{"formula": "rutile titanium(IV) oxide", "case": "chromium substitutional on titanium, total spin moment of 2 μB in the 0 charge state and 3 μB in the -1 charge state", "xc": "HSE06", "remark": "depends on the cell's size; such energies were too low in their lab check", "vertical transition energy for radiative electron capture, initial charge state 0 [eV]": 1.26, "vertical photoionization energy for electron emission from charge state -1 [eV]": 3.32}
{"formula": "B diffusing along the Cu(111)/TiN(111) CSL interface (N termination)", "case": "4:3 coincidence cell, rotation angle 30°, TiN strained by -2.4% and -2.4%", "xc": "PBEsol", "remark": "the same calculation in r2SCAN missed its lab check; an idealized interface", "Q along [-101] (formation + migration) [eV]": 1.16, "Q along [1-21] (formation + migration) [eV]": 1.16, "activation energy in the easiest direction minus the bulk value [eV]": 0.18, "segregation-corrected activation energy difference, Q_gb + E_seg − Q_bulk (easiest direction) [eV]": -1.31}
{"formula": "H interstitial near the SiO2/Si(001) interface (model 2)", "case": "1.2 Å into the Si from interface 1, bonded to 2 Si at charge +1, bonded to 1 O at charge -1, Fermi level at the VBM of Si, against H2 molecules", "xc": "HISS", "remark": "one site in one model; not checked against measurements", "formation energy for a defect charge of +1 [eV]": 0.07, "formation energy for a defect charge of 0 [eV]": 0.75}
{"formula": "loss of one H atom from adsorbed NH2NH to the Ir(100) surface, leaving NH2N* and H*", "xc": "optB88-vdW//rev-vdW-DF2", "remark": "not checked against measurements", "ΔE_rxn (species adsorbed separately) [eV]": -0.09}